Simulation summary

When elpasolite Cs2NaSmCl6 (at 2 GPa) is calculated with PBEsol, the near-Fermi-level density of states (DOS, window half-width ≈ 0.2 eV) is 1.099 states/eV per atom, the near-E_F spin polarization is 100 % and the highest spin moment of any atom is 5.035 μ_B.
When TaPd3Rh5 (Imm2) is calculated with r2SCAN, the near-Fermi-level density of states (DOS, window half-width ≈ 0.2 eV) is 1.008 states/eV per atom.
When WRu3 (Pm-3m) is calculated with LAK, the near-Fermi-level density of states (DOS, window half-width ≈ 0.2 eV) is 0.883 states/eV per atom and the mean carrier speed at the Fermi energy is 4.894 10⁵ m/s.
When NbGeO4 (Cmmm) (+2% biaxial strain in the (001) plane, other dimensions held) is calculated with PBEsol, the near-Fermi-level density of states (DOS, window half-width ≈ 0.2 eV) is 0.272 states/eV per atom, the elastic strain energy is 13.00 meV/atom and the direction-averaged in-plane stress σ_ip (positive for tension) is 9.868 GPa.
We ran PBEsol on MgPd4Ag4 (I4/mmm) (+1.5% biaxial strain in the (110) plane) and found that its near-Fermi-level density of states (DOS, window half-width ≈ 0.2 eV) is 0.347 states/eV per atom, its elastic strain energy is 2.416 meV/atom and its direction-averaged in-plane stress σ_ip (positive for tension) is 1.573 GPa.
When Au3TaTe4 (P-42m) is calculated with optB88-vdW, the near-Fermi-level density of states (DOS, window half-width ≈ 0.2 eV) is 0.124 states/eV per atom.
When ZnIn2 (Fm-3m) is calculated with HSE06, the near-Fermi-level density of states (DOS, window half-width ≈ 0.2 eV) is 0.324 states/eV per atom, the polycrystalline shear modulus in the Voigt-Reuss-Hill approximation is 13.86 GPa, the Young's modulus (Voigt–Reuss–Hill average) is 37.60 GPa, the elastic stiffness coefficient c11 is 63.30 GPa, the elastic stiffness coefficient c12 is 33.61 GPa and the elastic stiffness coefficient c44 is 13.25 GPa.
We ran LDA on Sn2Te3 (R-3m) (+3.6% biaxial strain in the (0001) plane, other dimensions held) and found that its near-Fermi-level density of states (DOS, window half-width ≈ 0.2 eV) is 0.573 states/eV per atom and its direction-averaged in-plane stress σ_ip (positive for tension) is 3.198 GPa.
When rock-salt CdTe (-0.75% biaxial strain in the (111) plane) is calculated with HSE06, the near-Fermi-level density of states (DOS, window half-width ≈ 0.2 eV) is 0.321 states/eV per atom, the mean carrier speed at the Fermi energy is 5.266 10⁵ m/s, the elastic strain energy is 0.326 meV/atom and the direction-averaged in-plane stress σ_ip (positive for tension) is -0.572 GPa.
We ran r2SCAN on Ni3P2 (P-4m2) (+3% uniaxial strain along [100], other dimensions held) and found that its near-Fermi-level density of states (DOS, window half-width ≈ 0.2 eV) is 0.748 states/eV per atom, its elastic strain energy is 7.367 meV/atom and its tension-positive uniaxial stress is 6.087 GPa.
When Zr3Fe2Cu (P4/mmm) is calculated with LDA, the near-Fermi-level density of states (DOS, window half-width ≈ 0.2 eV) is 0.747 states/eV per atom.
When Nb3Au (Pm-3n) is calculated with HSE12, the near-Fermi-level density of states (DOS, window half-width ≈ 0.2 eV) is 0.852 states/eV per atom.
We ran r2SCAN on Ti2GaC MAX phase (P63/mmc) (+2.4% uniaxial strain along [0001]) and found that its near-Fermi-level density of states (DOS, window half-width ≈ 0.2 eV) is 0.322 states/eV per atom, its elastic strain energy is 6.110 meV/atom and its tension-positive uniaxial stress is 6.080 GPa.
When Ti2CrMo (P4/mmm) is calculated with r²SCAN+rVV10, the near-Fermi-level density of states (DOS, window half-width ≈ 0.2 eV) is 0.907 states/eV per atom, the mean carrier speed at the Fermi energy is 3.718 10⁵ m/s, the near-E_F spin polarization is -15.97 % and the highest spin moment of any atom is 2.817 μ_B.
We ran r2SCAN on Ta2Ag (Fmmm) and found that its near-Fermi-level density of states (DOS, window half-width ≈ 0.2 eV) is 0.629 states/eV per atom and its mean carrier speed at the Fermi energy is 4.661 10⁵ m/s.
We ran PBEsol on HfNb2Ga4 (Immm) and found that its near-Fermi-level density of states (DOS, window half-width ≈ 0.2 eV) is 0.263 states/eV per atom.
We ran HSE06 on Sn2ReS3Se3 (Cm) and found that its near-Fermi-level density of states (DOS, window half-width ≈ 0.2 eV) is 0.120 states/eV per atom.
When VC (P-6m2) is calculated with HISS, the near-Fermi-level density of states (DOS, window half-width ≈ 0.2 eV) is 0.157 states/eV per atom, the near-E_F spin polarization is 28.49 %, the polycrystalline shear modulus in the Voigt-Reuss-Hill approximation is 193.1 GPa, the Young's modulus (Voigt–Reuss–Hill average) is 479.7 GPa, the elastic stiffness coefficient c11 is 586.3 GPa and the elastic stiffness coefficient c12 is 165.1 GPa. As measured, VC (Fm-3m) has a shear modulus of 159 GPa and a Young's modulus of 434 GPa (ceramic, 298 K, self-bonded sintered compact).
When Mg4CuO5 (Immm) is calculated with r2SCAN (remark: doubtful: the average over energy may be far from the value at the Fermi level itself, and can even change the other way), the near-Fermi-level density of states (DOS, window half-width ≈ 0.2 eV) is 0.261 states/eV per atom.
We ran SOGGA on Ga8Pb (I4/mmm) (on the lattice of Al8Pb) and found that its near-Fermi-level density of states (DOS, window half-width ≈ 0.2 eV) is 0.389 states/eV per atom.
We ran PBEsol on AuZn (P21/m) and found that its near-Fermi-level density of states (DOS, window half-width ≈ 0.2 eV) is 0.255 states/eV per atom.
We ran rMS-RPBEl on Sc3TiPd4 (I4/mmm) (-2% biaxial strain in the (001) plane) and found that its near-Fermi-level density of states (DOS, window half-width ≈ 0.2 eV) is 0.845 states/eV per atom.
We ran SOGGA on Co4RuSi5 (P4/m) and found that its near-Fermi-level density of states (DOS, window half-width ≈ 0.2 eV) is 0.643 states/eV per atom.
When CaMgHg2Al2 (P-3m1) is calculated with LDA, the near-Fermi-level density of states (DOS, window half-width ≈ 0.2 eV) is 0.344 states/eV per atom.